Computed values

Si(100)-(2×1):H with one H per dimer atom, etch step F2(g) → F (on the site's neighbour Si) + F (on the site's neighbour Si), with the surface's Si-Si and As-Si parted (the first reaction of F2 near the Si-Si back bond of (*Si)2(*SiH)SiH; doped with As; As in place of a subsurface Si, two bonds from the site), 1.18 nm² cell | rev-vdW-DF2//r2SCAN+rVV10 (remark: not checked against measurements; a state is metallic, and so sensitive to the k-mesh; for very heavy doping, and the dopant's effect is uncertain by about 0.1 eV) | reaction energy ΔE$_{r}$ (product relative to isolated reactants) -6.79 eV
anatase-type TiO$_{2}$ with Ti-site co-doping by 2 La and 1 W per 16 formula units, lowest arrangement found, stress-free | PBEsol (remark: the same calculation in r2SCAN+rVV10 missed its lab check; the rutile cell is partly reconstructed; the rutile cell can't hold a distortion that may lower it; these methods wrongly put other TiO2 phases below rutile) | E − E$_{rutile}$ -52.2 meV per formula unit
amorphous InGaZnO_x (In/Ga/Zn molar ratio 2/3/1), Ga atom (bonded to 5 O; 3.31 Å from the defect) at an O vacancy with one H 5.5 Å away (charge +1; as H on metal; the missing O was bonded to 1 In and 2 Ga; the metals nearest to the vacant site are Ga at 1.8 Å, Ga at 2.1 Å, In at 2.3 Å, Ga at 2.8 Å and Ga at 3.3 Å) | HSE06 on r2SCAN geometries (remark: such values missed their lab check; a learned potential made the glass) | ⁷¹Ga quadrupolar coupling constant C_Q -16.0 MHz
the reaction Rh(acac)(CO)2* → Rh(CH3C(O)CHC(CH2)O)(CO)2* + H* on Rh(111) precovered with 5.1 C2H5 per nm², 1.57 nm² cell, acac: acetylacetonate | harmonic transition-state theory on optB88-vdW//rev-vdW-DF2 (remark: the same calculation in rev-vdW-DF2 missed its lab check on clean surfaces' barriers; the barrier may be too high, as the path starts above the reactants' lowest state; may be too fast, as any rise to the separated fragments isn't counted) | base-10 logarithm of the forward reaction rate constant in s⁻¹ at 200 °C -12.3 | base-10 logarithm of the forward reaction rate constant in s⁻¹ at 300 °C -8.0 | base-10 logarithm of the forward reaction rate constant in s⁻¹ at 400 °C -5.0 | log10 of the reactive sticking coefficient at 300 °C, neglecting site blocking by the layer -13.5
amorphous InGaZnO4 of low density (5.24 g/cm³), O atom (neighbours Zn at 1.97 Å (which has 4 O), In at 2.14 Å (3 O), In at 2.19 Å (6 O), In at 2.25 Å (5 O); 2.92 Å from the defect) at an O vacancy holding one H (charge 0; as H on metal; the missing O was bonded to 2 In and 2 Zn; nearest metals Zn at 1.8 Å, Zn at 2.0 Å, Ga at 3.3 Å, In at 3.3 Å and In at 3.4 Å) | HSE06 on r2SCAN geometries (remark: a learned potential made the glass; it may ionize in a larger cell; this form is never the stable one in HSE06) | site-projected s spin magnetisation (PAW sphere) 0.013 electrons | n$_{p}$↑ − n$_{p}$↓ within the atomic PAW sphere 0.093 electrons
4H-SiC, vanadium substituting for C, 4H polytype, quasi-cubic (k) C site, charge +3, V relaxed off the site, like an interstitial beside a vacancy | r2SCAN + T-matrix (remark: not checked against measurements; the defect's scattering is probably a little low; a charged defect's resonance can depend on the cell's size) | lowest frequency of resonant phonon scattering, identified from phase shifts, sharp or broad 4.6 THz
hexagonal La2O3 [P-3m1], Si on La's site next to interstitial O, charge -1, at a 4-fold site of O, C1 but nearly Cs symmetry, local vibrational mode: the 5th highest of 5, mostly of atoms other than the defect's O and Si | r2SCAN (remark: the structure may be metastable in r2SCAN; may lie within the host's longitudinal optical band) | fractional contribution to the kinetic energy of the mode from one oxygen atom located 2.56 Å from the defect oxygen 0.52 | modal KE fraction (nearby O, maximum of 3 values) 0.09 | fraction of the mode's kinetic energy on a nearby O atom (2nd largest contribution among 3 such atoms) 0.08 | squared amplitude of the normalized mass-weighted eigenvector on a nearby O atom (3rd largest value among 3 such atoms) 0.08
OH-terminated α-cristobalite SiO$_{2}$(101) with 4.9 single Si-OH groups per nm², band of the Mo-Cl stretch of Cl bonded to Mo (mixed with the skeletal bend at Mo bonded to three Cl and two O; one mode per cell) at the reacting site before the step O-MoOCl3* + H2S → O-MoOCl2(SH)* + HCl (earlier: MoOCl4 binds at O-H and loses Cl as HCl), 1.6 nm² cell | PBEsol (remark: not checked against measurements; less sure, as it couples to atoms that were held; rough, from few k-points) | absolute IR intensity A per cell (E ∥ surface, both directions summed) 11 km/mol
bilayer of SnSSe (S-Sn-Se from the bottom) on SnSSe (Se-Sn-S from the bottom) in AcB CbA stacking, sites lettered from the bottom, anions in capitals | LDA (remark: not checked against measurements) | theoretical bandgap energy 0.59 eV
rutile SnO2 [P42/mnm], Re on Sn's site, net spin 2 μB at charge +1 and 3 μB at charge 0 | r2SCAN (remark: one charge would lose its carrier to a band; such values missed their lab check) | free-to-bound emission linewidth at 0 K (hole capture in charge state 0) 0.52 eV
an N vacancy near the interface of Si3N4 on Si(111), 3.2 Å into the amorphous Si3N4 from interface 1, at a site bonded to 3 Si, Fermi level at the VBM of Si, against N2 molecules | r2SCAN (remark: one site in one model; not checked against measurements) | ΔE$_{f}$, charge state +1 4.79 eV | ΔE$_{f}$, charge state 0 4.84 eV | ΔE$_{f}$, charge state -1 5.51 eV
WCl$_{6}$(gas) + B$_{2}$H$_{6}$(gas) → W(solid) + 2 BCl$_{3}$(gas) + 3 H$_{2}$(gas) | optB88-vdW//rev-vdW-DF2 (remark: this method missed its lab check, putting depositions too far uphill) | ΔE$_{elec}$ of reaction -1.24 eV | Δ$_{r}$G at 200 °C, p$_{i}$ = 1 bar for every gas -3.44 eV | Δ$_{r}$G at 300 °C, p$_{i}$ = 1 bar for every gas -3.82 eV | Δ$_{r}$G at 400 °C, p$_{i}$ = 1 bar for every gas -4.20 eV
third intermediate in the aqueous cleavage of the Si-Si bond of SiH(SiH3)F-SiH3 (a cluster model of silicon) by NH2O⁻, 3 further explicit waters, etchant at 1 mol/L, associative path; at this point: with the bond broken and a new group on the center | ωB97M-V/SMD//B3LYP-D4 | IAO charge on the central Si atom 1.25 e | IAO partial charge of the leaving silicon atom -0.23 e
the gas-phase dissociative electron attachment e⁻ + LaH(NEtMe)2 → La(NEtMe)2 + H⁻ | PBE0-D3(BJ)//ωB97X-D3(BJ) (remark: not checked against measurements) | thermochemical onset at 0 K 2.23 eV
OH adsorbed on bare GaP(110), coverage 0.80 per nm², intact | r2SCAN+rVV10 | net atoms-in-molecules (Bader) charge on the adsorbate -0.64 e | adsorption-induced change in vacuum level, ΔE$_{vac}$ 0.28 eV | absolute Hirshfeld spin moment of the adsorbate 0.00 μ_B
amorphous InGaZnO_x (In/Ga/Zn molar ratio 1/3/6), O atom (bonded to 1 Ga and 3 Zn; 3.35 Å from the defect) at an O vacancy holding one H (charge +1; as H on metal; the missing O was bonded to 1 Ga and 3 Zn; nearest metals Zn at 1.8 Å, Zn at 1.8 Å, Zn at 2.7 Å, Zn at 2.9 Å and Ga at 2.9 Å) | r2SCAN (remark: such values missed their lab check; a learned potential made the glass; includes a lasting rearrangement of the glass; the sign means little, as η is near 1) | electric quadrupole coupling constant C_Q of the O-17 nucleus -2.30 MHz | quadrupolar asymmetry 0.93
elementary step CCCH$_{2}$CHC(O)O* + O* → CCCH$_{2}$CC(O)O* + OH* on Ir(100) | rev-vdW-DF2 (remark: this method missed its lab check) | activation barrier with respect to the separately adsorbed reactants 1.25 eV
monoclinic AuAl [P2$_{1}$/m], rearranged defect that replaces one Au with N, cell with β = 92° | r2SCAN + defect scattering theory (remark: not checked against measurements; less reliable, as a host atom has left its site) | orientationally averaged specific residual resistivity (dilute limit) 26.6 μΩ cm per at.% | a-axis residual resistivity per atomic percent in the dilute limit 36.8 μΩ cm per at.% | dρ_0,b/dc (c → 0) 27.4 μΩ cm per at.% | Δρ$_{0}$,c per at.% in the dilute limit 15.7 μΩ cm per at.%
Hf(NEtMe)4 adsorbed on hydroxylated β-Ga2O3(010), with 5.8 terminal OH and 5.8 bridging OH per nm², coverage 0.49 per nm², intact | r2SCAN+rVV10 (remark: at best metastable, as a reacted form is lower in r2SCAN+rVV10) | shortest Hf-O bond length between adsorbate and surface 2.19 Å | shortest N-Ga bond length between adsorbate and surface 2.11 Å | largest-magnitude change in Hf-N bond length on adsorption (signed) 0.310 Å | largest-magnitude change in C-N bond length on adsorption (signed) 0.032 Å | largest-magnitude change in C-H bond length on adsorption (signed) -0.013 Å
antipolar orthorhombic (Pbca) Hf0.5Zr0.5O2 with Ga on 9.38% of the cation sites and P on 9.38% of the cation sites, stress-free, one quasi-random Hf13Zr13Ga3P3O64 cell | LDA (remark: not checked against measurements) | energy difference from the monoclinic phase, E − E$_{monoclinic}$ 145.8 meV per formula unit
zinc-blende SiGe, Va$_{Si}$-P$_{Si}$ complex, an ordered alloy, net spin 1 μB at charge -2 and 0 μB at charge -3 | DD-r2SCAN (remark: the same atoms are lower as another defect; such values missed their lab check) | free-to-bound emission linewidth at 0 K (hole capture in charge state -3) 0.08 eV
CH$_{3}$C(CH$_{2}$)CH$_{3}$(ads) → CH$_{3}$C(CH)CH$_{3}$(ads) + H(ads) on tetragonal MoSi$_{2}$(110) (Mo/Si termination) | r2SCAN+rVV10//rev-vdW-DF2 (remark: the same calculation in rev-vdW-DF2 missed its lab check) | E$_{TS}$ − E$_{IS}$, with the adsorbed reactant as initial state 0.67 eV | saddle-point energy with respect to the gaseous reactant -0.63 eV
cubic Zn$_{4}$SeS$_{3}$ [P$\bar{4}$3m], Ni$_{Zn}$ defect, an ordered alloy | r2SCAN with HSE06 band edges (remark: this method missed its lab check on levels) | E$_{ZPL}$ (hole capture, initial charge -1) 2.10 eV | lattice reorganization energy λ (h⁺ capture, initial q = -1) 0.25 eV | mean phonon energy E$_{ph}$ for capture of a hole by the -1 charge state 25 meV | lower limit of the Huang-Rhys parameter for hole capture at q = -1 9.8 | classical activation energy for non-radiative capture of a hole by the defect with charge -1 3.46 eV | free-to-bound emission linewidth at 300 K (hole capture in charge state -1) 0.28 eV
gas-phase addition MoO2(acac)2 + BH3 → MoH(O)(BH2O)(acac)2, acac: acetylacetonate | PBE0-D3(BJ)//ωB97X-D3(BJ) (remark: not checked against measurements) | enthalpy of the singlet transition state for step 1 of 2 relative to the separated reactants at 298 K -46.3 kJ mol⁻¹